MnFeRhGa (space group P-4m2) by r2SCAN => average volume per atom 13.3 Å³ per atom